Computed values

Crystal & Symmetry & Functional & Spin moment of Gd [μB] \\
\hline
NbGdBa₂O₆ & I4/m, No. 87 & r²SCAN+rVV10 & 6.83 \\